Formula	Space group	Case	Functional	Remark	Result
amorphous In-Ga-Zn oxide (In:Ga:Zn = 1:2:1)	-	In atom (bonded to 6 O at 2.13 to 2.34 Å), defect-free, quenched sample 6	r2SCAN with semicore states	such values missed their lab check, which had only other elements; a learned potential made the glass	¹¹⁵In quadrupolar coupling constant C_Q 186 MHz
unpassivated clean GaAs(110) surface	-	reaction Sb(CH3)3(g) → Sb(CH3)2* + CH3* (dissociative adsorption; Sb(CH3)2 goes to the As atom and CH3 to the Ga atom) at two top atoms that face each other across a trough (bare Ga and bare As), 1.35 nm² cell	RPBE//r2SCAN+rVV10	not checked against measurements	E_ads of the unreacted molecule (negative = bound) -0.13 eV; reaction energy relative to the separated reactants 0.32 eV
a-GeSe2	-	reaction Se-Se + H2S → Se-SH + H-Se of one molecule with one Se-Se bond, at one 2.34 Å bond picked for a low transition state and for a low product, with the attacked Se bonded to 1 Se and 1 Ge, and the leaving Se to 1 Se and 1 Ge at an angle of 101° to the bond	PBE0-D3(BJ) on r2SCAN+rVV10 geometries	a learned potential made the glass; a higher saddle may lie on the way	calculated zone-centre energy gap of the cell at the reaction's saddle point 2.50 eV
Zr at the coincidence interface of Mo(110) with bcc Ta(110)	-	substituting on the most open Mo site, one solute atom per 0.63 nm², matched at 9:8 surface cells, rotated by 19.5°, Ta strained by 1.1% and 1.1%	r²SCAN	not checked against measurements; an idealized interface, with no sites tried inside the Ta; an atom of the conductor has entered the other material	solute segregation energy, referenced to a substitutional site in bulk Mo (negative values favour segregation) 0.80 eV
isolated titanium adatom at a B step on Ti(0001)	-	-	transition-state theory on r2SCAN+rVV10 with PBEsol's prefactor	this method missed its lab check on barriers; functionals disagree on its spin; only a scale, as the barrier is under 3 kT	jump rate per path parallel to the step at its foot, 400 °C 2.3e+11 s⁻¹
BN	F-43m	interstitial N, net spin 1 μB at charge 0 and 0 μB at charge -1	DD-r2SCAN	such values missed their lab check	reorganisation energy λ for q = 0, starting at the q = -1 equilibrium geometry 0.63 eV; Huang–Rhys factor on the q = 0 potential energy surface, starting from the q = -1 structure 5.3; effective mode energy in charge state 0, one-dimensional 0/-1 configuration coordinate 109 meV; reorganisation energy λ for q = -1, starting at the q = 0 equilibrium geometry 0.76 eV; Huang–Rhys factor on the q = -1 potential energy surface, starting from the q = 0 structure 6.4; effective mode energy in charge state -1, one-dimensional 0/-1 configuration coordinate 111 meV
the gas-phase ligand exchange TiH(CH3)Cp2 + SiH4 → TiH2Cp2 + SiH3CH3	-	-	ωB97X-D3(BJ)	-	length of the reacting Ti–C bond in the first reactant 2.14 Å; MBO(Ti–C) for the reacting bond in the first reactant 1.08; Hirshfeld charge of Ti in the first reactant 0.29 e; r(Si-H) for the reacting bond of reactant 2 1.48 Å; Mayer bond order of the second reactant's reacting silicon–hydrogen bond 0.96; Si Hirshfeld charge (reactant 2) 0.29 e
pristine Cu(111)	-	surface Cu atom (bonded to 9 Cu, and to O of the adsorbate; 0.1 Å above the adsorbate-free surface's top heavy atom; one of 2 alike) beside reacted WO2Cl2 (split into ClO2W (on Cu) and Cl (on Cu)), coverage 1.14 per nm²	r2SCAN ΔSCF on r2SCAN+rVV10 geometries	its lab check passed, but had no case like this; other products may be lower	Cu 2p3/2 core-level binding energy relative to EF (calibrated against one experimental peak) 932.65 eV; ΔEB(Cu 2p3/2) relative to the substrate line -0.15 eV; Cu 2p3/2 core-level shift excluding final-state screening, relative to the same line of the substrate -0.11 eV; final-state component of the Cu 2p3/2 CLS (referenced to the substrate line) -0.04 eV
Ni-Al compound Ni2Al3	P-3m1	vacancy-mediated migration of sodium, on Ni's site, paired with a vacancy of Ni	r²SCAN	not checked against measurements; the host rearranges differently round the pair and the lone vacancy; in the lowest pair an atom of Al has filled the Ni vacancy and left its own site empty	Eb(solute–vacancy), with Eb > 0 for attraction 1.33 eV
a free-standing (101) film of 8 cation layers cut from polar orthorhombic (Pca21) Hf0.5Zr0.5O2	-	polar axis c, Hf and Zr in alternate planes, at +1.5% biaxial strain, with 1 × (OH⁻ added on the positive face and H⁺ added on the negative face) per 38 Å² cell	one-shot HSE06 on r2SCAN+rVV10 orbitals and geometries	not checked against measurements; sensitive to the arrangement of H; the k-mesh can miss a band edge	ionization potential (IP) on the positive-polarization side 7.67 eV; ionization potential of the negatively polarized surface 6.14 eV; EA (positive polar face) 2.87 eV; EA of the negatively polarized surface 1.34 eV; calculated VBM–CBM gap (counting any surface states) 4.80 eV
amorphous gallium-zinc oxide (1:1 Ga:Zn)	-	O atom (neighbours Ga at 1.84 Å (which has 4 O), Ga at 1.86 Å (4 O), Zn at 1.95 Å (4 O)), defect-free, quenched sample 8, rearranged to a lower form, 1 eV broadening, energy scale calibrated to ZnO's measured peak	r2SCAN with a full core hole	not checked against measurements; a learned potential made the glass	peak absorption cross section at the oxygen K edge (1st peak out of 3) 0.98 Mb; O K-edge XAS peak cross-section (peak 2 of 3) 1.32 Mb; photoabsorption cross-section σ at the 3rd of 3 O K-edge peaks 0.38 Mb
individual V atom on an uncovered AlN(10-10) substrate	-	-	transition-state theory on PBEsol with r2SCAN+rVV10's prefactor	the same calculation in r2SCAN+rVV10 missed its lab check on barriers; assumes that the spin changes freely along the path; the prefactor is assumed, and may be tenfold off	surface-diffusion hop rate per path, lowest-barrier direction, 25 °C 0.073 s⁻¹; surface-diffusion hop rate per path, lowest-barrier direction, 100 °C 56 s⁻¹; surface-diffusion hop rate per path, lowest-barrier direction, 250 °C 110000 s⁻¹; surface-diffusion hop rate per path, lowest-barrier direction, 400 °C 7.5e+06 s⁻¹
a-CaMgSi2O6	-	one Ar atom, at one cell's lowest site, centred 1.71 Å from the nearest atom of the undisturbed glass, closest contact Ar to O 2.68 Å	r2SCAN+rVV10	not checked against measurements; a learned potential made the glass; bonds of the glass change	gas insertion energy E_ins (w.r.t. the free gas, negative for binding) 0.73 eV; E_sol(with ZPE) − E_sol(without ZPE) 0.03 eV
columbium	Im-3m	F_i migration, at the highest saddle for diffusion in three dimensions, F next to 4 Nb	r²SCAN	-	QTAIM atomic charge q(F) -0.86 e; QTAIM atomic basin volume of F 8.5 Å3
a-Al3O3N	-	reaction Al-N + H2 → Al-H + H-N of one molecule with one Al-N bond, at one 1.85 Å bond picked as typical, with the attacked Al bonded to 2 O and 2 N, and the leaving N to 4 Al at angles of 85°, 107° and 125° to the bond	r2SCAN+rVV10	this method missed its lab check on reaction energies; a learned potential made the glass; other bonds change too; the search is unsure in glasses with a metal; the attacked bond doesn't fully break	reaction free energy ΔG (T = 25 °C, p = 1 bar for each gas) 2.55 eV; reaction free energy ΔG (T = 400 °C, p = 1 bar for each gas) 3.05 eV; reaction free energy ΔG (T = 900 °C, p = 1 bar for each gas) 3.73 eV
interstitial B at the coincidence interface of tetragonal MoSi2(110) with TiN(001)	-	one solute atom per 1.06 nm², matched at 6:12 surface cells, rotated by 1.7°, TiN strained by 2.7% and -3.8%	PBEsol	the same calculation in r2SCAN missed its lab check; an idealized interface, with no sites tried inside the TiN	free-surface minus interface segregation energy per solute atom (Rice-Wang, negative = embrittling), with the solute on the MoSi2 fracture surface 1.14 eV
bare Mo(110) surface	-	one impact of a neutral 25 eV Xe atom, incident along the normal, on a line that passes 0.87 Å from Mo at the top and 0.84 Å from Mo 2.1 Å below the top, slab at 0 K, depths below the host's highest atom, negative above it	r2SCAN molecular dynamics	one trajectory, not a mean	Ek(slab) after 60.9 fs 10.93 eV; Ek(slab) after 104.4 fs 10.43 eV; Ek(slab) after 187.6 fs 4.70 eV; Ek(slab) after 271.6 fs 7.51 eV; Ek(slab) after 349.6 fs 6.12 eV; Ek(slab) after 421.6 fs 5.39 eV
transition state for gas-phase ligand exchange between ReF6 and AlH(CH3)2 to give ReHF5 and Al(CH3)2F	-	doublet path, step 2 of 2	ωB97X-D3(BJ)	-	Re–F distance (bond broken in the reaction) 2.20 Å; MBO of the Re–F bond that breaks in the reaction 0.31; Al–H distance (bond broken in the reaction) 2.13 Å; MBO of the Al–H bond that breaks in the reaction 0.10; distance between the Re and H atoms that become bonded in the reaction 1.65 Å; Re-H Mayer bond order (bond formed by the reaction) 0.84
Cl substituting for Si at the coincidence interface of Si-terminated NiSi2(111) with O-terminated α-quartz SiO2(0001)	-	most stable site, one solute atom per 0.88 nm², matched at 7:4 surface cells, rotated by 19.1°, SiO2 strained by 2.4% and 2.4%	r²SCAN	an idealized interface, with no sites tried inside the SiO2; the partner has distorted	d_min(Cl-Si) at the Cl solute 2.21 Å; d_min(Cl-Ni) at the Cl solute 2.40 Å; d_min(Cl-O) at the Cl solute 2.83 Å; QTAIM charge of the Cl solute -0.73 e; Voronoi atomic volume of segregated Cl 25.2 Å3
hydroxylated α-cristobalite SiO2(101) (single silanols, 4.9 OH/nm²)	-	C atom (in C5H5MgO3; bonded to H, O and 2 C; one of 2 alike) of the adsorbed product of the step O-Mg(C5H5)* + O3 → O-Mg(C5H5O3)* (earlier: MgCp2 binds at O-H and loses Cp as CpH), coverage 0.61 per nm²	PBEsol ΔSCF on r2SCAN+rVV10 geometries	its lab check passed, but had no case like this; the product may have lower forms	C 1s core ionization energy (relative to the vacuum level of the surface with no adsorbate, calibrated using one experimental peak) 291.39 eV
amorphous In-Ga-Zn oxide (In:Ga:Zn = 3:2:1)	-	O atom (bonded to 3 In and 1 Ga; 3.08 Å from the defect) at an O vacancy (charge 0; the missing O was bonded to 3 In and 1 Ga; nearest metals Ga at 1.6 Å, In at 2.0 Å, In at 2.6 Å, In at 2.6 Å and In at 3.6 Å)	r²SCAN	such values missed their lab check; a learned potential made the glass	oxygen-17 quadrupolar coupling C_Q -2.28 MHz; electric field gradient asymmetry parameter 0.71
rock-salt lead sulphide	-	Mo_i, with the pure elements as reservoirs	rev-vdW-DF2 with HSE06 band edges	a lower state may be missing; not checked against measurements	defect formation energy at mid-gap 3.12 eV; lowest-formation-energy charge state at midgap 4 e
the gas-phase protolysis PtF6 + CH3SH → Pt(CH3S)F5 + HF	-	-	transition-state theory with Eckart tunneling on PW6B95-D3(BJ)//ωB97X-D3(BJ)	the same calculation in ωB97M-V missed its lab check on rates; in ωB97M-V at 300 °C it's limited by collisions, so only an upper bound; one step's saddle wasn't found in DFT; overstated, as the saddle lies below the reactants; strong spin-orbit coupling is left out	log₁₀[k∞(100 °C)/(cm³ molec⁻¹ s⁻¹)] -9.5; log₁₀[k∞(200 °C)/(cm³ molec⁻¹ s⁻¹)] -9.4; log₁₀[k∞(300 °C)/(cm³ molec⁻¹ s⁻¹)] -9.4; log₁₀[k∞(400 °C)/(cm³ molec⁻¹ s⁻¹)] -9.3
amorphous 1:3:6 indium-gallium-zinc oxide	-	Zn atom (bonded to 4 O; 2.69 Å from the defect) at interstitial H (charge -1; as a hydroxyl; nearest metals Zn at 2.4 Å, In at 2.6 Å, Ga at 2.6 Å, Ga at 2.6 Å and Zn at 2.7 Å)	LAK on r2SCAN geometries	such values missed their lab check; a learned potential made the glass; metals trap two of the electrons, and in HSE06 such forms are almost never as stable as charge +1; the sign means little, as η is near 1	nuclear quadrupole coupling constant C_Q of ⁶⁷Zn 14.3 MHz